tetragonal (P4mm) PbZr0.5Ti0.5O3(001) sandwiched between short-circuited V(001) electrodes, 16 cation planes thick, ending in (Zr,Ti)O2 below and PbO above, ordered alloy, bcc V strained to fit the film, single domain, polarized toward the top interface by r2SCAN+rVV10 (remark: not checked against measurements; the electrode is strained by up to 5.3%; a band edge is near the Fermi level in r2SCAN+rVV10, so carriers may spill into the film) => internal electric field along the film normal (positive along the polarization) 1.5 MV/cm
(0001) LaF3 surface, ligand transfer F* + HI → I* + HF, which hands I to a top La atom (originally bonded to 9 F), 1.33 nm² surface cell by HSE06-D3(BJ)//r2SCAN+rVV10 (remark: r2SCAN+rVV10 missed its lab check on barriers; a higher saddle may lie on the way; a lower path may exist; other bonds change too; the saddle may be that of another motion) => activation barrier relative to the adsorbed state 0.01 eV, ETS − E_separated reactants -0.46 eV, Ea,rev (from the adsorbed products) 0.43 eV
chlorinated rutile TiO2(110), with 2.6 terminal Cl and 2.6 bridging Cl per nm², surface Ti atom (bonded to 5 O, and to O of the adsorbate; 2.7 Å below the adsorbate-free surface's top heavy atom; one of 2 alike) beside intact adsorbed RuO4, at a coverage of 0.87/nm² by r2SCAN ΔSCF on r2SCAN+rVV10 geometries (remark: its lab check passed, but had no case like this; the substrate's Ti line converged slowly; less sure for a transition metal in a compound) => initial-state contribution to the substrate-referenced titanium 2p3/2 binding-energy shift -0.27 eV
Si dangling bond (backed by two C and one N) with an added O near the nitrided SiO2/4H-SiC(11-20) interface, 0.7 Å into the 4H-SiC from interface 2 by HISS (remark: one site in one model; shallow levels aren't counted; a lower structure may be missing) => thermodynamically stable charge state with EF at the 4H-SiC valence band maximum 0.00 e, stable charge state for EF at the 4H-SiC conduction band minimum -1 e
the reaction CH3CH2I* → CH3CHI* + H* on Rh(111) precovered with 1.9 (Cp) per nm², 1.57 nm² cell by optB88-vdW//rev-vdW-DF2 (remark: the same calculation in rev-vdW-DF2 missed its lab check on clean surfaces' barriers; only an estimate, as no saddle converged; a reactant or product has no intact minimum; the clean surface's cell may differ in width; the clean surface's value is doubtful; further bonds break past the saddle) => transition-state destabilization relative to the clean surface, both energies referenced to the gas (positive = less stable) 0.18 eV
baddeleyite-type HfO2, tantalum-barium pair (Ta_{Hf}–Ba_{Hf}), μ_tot(q = -1) = 0 μB, μ_tot(q = -2) = 1 μB by r2SCAN (remark: such barriers missed their lab check, and real ones can be far lower) => classical activation energy for electron capture at charge -1, from the CC diagram 0.06 eV
wurtzite AlN (P63mc), Hf on Al's site next to Hf on Al's site, charge +1, spin 1/2, about Cs symmetry, nucleus: Al with 4 N at 1.85 to 1.90 Å, 3.24 Å from the atom with the most spin by HSE06 (remark: the isotropic part lacks core polarization) => smallest-magnitude principal value of the ²⁷Al hyperfine tensor 12.0 MHz, principal ²⁷Al hyperfine coupling of second-largest magnitude 12.5 MHz, principal ²⁷Al hyperfine coupling of largest magnitude 15.0 MHz
a-Ga-Zn-O (cation ratio Ga:Zn = 5:1), O atom (bonded to 2 Ga and 1 Zn; 3.45 Å from the defect) at interstitial H (charge +1; as a hydroxyl; nearest metals Ga at 2.5 Å, Ga at 2.6 Å, Ga at 3.1 Å, Ga at 3.4 Å and Ga at 3.5 Å) by LAK on r2SCAN geometries (remark: such values missed their lab check; a learned potential made the glass) => ¹⁷O NMR quadrupolar coupling parameter C_Q 5.67 MHz
supported Pt_6 cluster on bare TiC(100), lowest total energy among the structures sampled, no cluster-surface reaction by RPBE (remark: the same calculation in r2SCAN+rVV10 missed its lab check; a larger cell may hold a lower, longer shape) => Eb = [n E_adatom/slab − E_cluster/slab − (n − 1) E_slab]/n 0.55 eV, binding energy of one atom to the rest of the adsorbed cluster, relative to an isolated adatom (positive if bound) 0.58 eV, formation energy per atom with respect to bulk metal 0.35 eV, per-atom atomisation energy of the adsorbed cluster into gas-phase atoms, leaving the clean slab 4.48 eV, dissociation energy into adsorbed 4-atom and 2-atom clusters 1.20 eV, dissociation energy into adsorbed 3-atom and 3-atom clusters 1.06 eV
amorphous In-Ga oxide (In:Ga = 1:5), Ga atom (with a share of the trapped electrons; neighbours O at 1.85, 1.89 and 1.95 Å; nearest metal In at 2.53 Å; 4.82 Å from the defect) at interstitial H (charge -1; as a hydroxyl; nearest metals Ga at 2.2 Å, Ga at 2.4 Å, In at 2.7 Å, In at 3.0 Å and Ga at 3.2 Å) by r2SCAN (remark: not checked against measurements; a learned potential made the glass; metals trap two of the electrons, and in HSE06 such forms are almost never as stable as charge +1; includes a lasting rearrangement of the glass; without the cell's charged background, about 0.2 eV higher per unit of positive charge; with the core hole its sign may differ) => initial-state Ga 1s core-level binding energy shift relative to the Ga average in the defect-free film 0.13 eV, initial-state chemical shift of the Ga 1s XPS binding energy from the same atom's defect-free value 0.12 eV
MoSi2 (I4/mmm), 0.2 at.% excess Si by PBEsol + dilute-defect thermodynamics (remark: the same calculation in r2SCAN missed its lab check on diffusion in compounds; a lower path may exist; may not be converged with the cell's size) => in-plane (⟂ c) effective diffusion activation energy at 300 °C, Mo vacancy mechanism, including formation and migration terms 5.59 eV, effective activation energy for diffusion in the basal plane via the Si antisite-vacancy pair at 300 °C (formation + migration) 4.21 eV, Q_eff for basal-plane diffusion via divacancies at 300 °C, E_f + Em 6.74 eV, effective activation energy of diffusion perpendicular to the c axis at 300 °C, Mo interstitial mechanism, formation and migration included 12.16 eV
sapphire (Al2O3), magnesium-carbon pair (Mg_{Al}–C_{Al}), charge +3, spin 3/2, about C1 symmetry, nucleus: O with 3 Al at 1.86 to 2.00 Å, 2.77 Å from the atom with the most spin by HSE06 (remark: the ground state is unsure) => isotropic hyperfine parameter a for ¹⁷O -18.1 MHz, anisotropic part b of the ¹⁷O hyperfine interaction (A∥ = a_iso + 2b) -36.6 MHz, ¹⁷O quadrupole coupling constant -10.8 MHz, EFG asymmetry (Vxx − Vyy)/Vzz 0.19, site spin magnetisation (Voronoi-cell integration) 0.706 electrons, Ns↑ − Ns↓ in the atom's PAW sphere 0.012 electrons